Computed values

With PBEsol, we obtain for CaTiMoO6 (P312, no. 149) a hole effective mass (harmonic mean over directions) of 1.818 m_e.
Calculations on CrFeSb2 (P-3m1, no. 164) with MACE-MPA-0 (machine-learned potential) yield a ΔEf of 0.1 eV atom⁻¹.
With PET-MAD-S 1.6 (machine-learned potential), we obtain for LaAgZn (P-6m2, no. 187) ([11-20] axis strained uniaxially by -1%) an atomic volume of 24 A^3/atom.
Calculations on IrNi3Si4 (Pm, no. 6) with r2SCAN (remark: doubtful: it includes the strain energy of another functional's geometry) yield a ΔEf of -0.5 eV atom⁻¹.
Calculations on Pb2ZrTiO6 (P4mm) with PBEsol yield a calculated min. direct gap of 2.079 eV.
With MACE-MPA-0 (machine-learned potential), we obtain for InGa2Al3Sb6 (Pm) a K0 of 49 GPa.
With PBEsol, we obtain for AgIn (P-6m2, no. 187) (+1.5% equibiaxial strain in (0001)) a lowest optical phonon frequency at Γ (imaginary shown as negative) of 75.41 1/cm.
With WC, we obtain for Ba2ZrTe4 (I4/mmm, no. 139) a ΔEf of -1.4 eV atom⁻¹.
Calculations on Fe4BiP (P4mm, no. 99) with SCAN yield a DOS within ~0.4 eV of EF of 0.663 states/eV per atom and a maximum spin magnetic moment on a single atom of 2.744 μB.
With revTPSS, we obtain for Ge7C (P3m1) (+0.8% biaxial strain in the (0001) plane) a calculated band gap of 0.0 eV.
With PBEsol, we obtain for Mg4IBr7 (Cm) a calculated min. direct gap of 2.882 eV.
With PBE, we obtain for CaSc2SnO6 (R-3) a θD from elastic constants of 554.4 K.
With PET-MAD-S 1.6 (machine-learned potential), we obtain for In2GaS3 (Immm, no. 71) (remark: without LO-TO splitting) a maximum zone-center phonon frequency (no LO-TO splitting) of 214 1/cm.
Calculations on Li2SnN2 (P-3m1, no. 164) ([0001] axis strained uniaxially by +1%) with PBEsol yield a lowest optical phonon frequency at Γ (imaginary shown as negative) of 252.9 1/cm, an average high-frequency dielectric constant of 6.281, a zero-frequency electronic refractive index (directional average) of 2.506 and a birefringence (ne − no) of -0.291.
Calculations on Y2ZrO5 (C2/c, no. 15) (+1.5% equibiaxial strain in (001)) with PBEsol yield an atomic volume of 14 A^3/atom.
Measurements on ZrGe (Pnma) find a band gap of 0 eV (metallic, no gap). Calculations on ZrGe (Cmcm) with PBEsol yield a calculated band gap of 0.0 eV.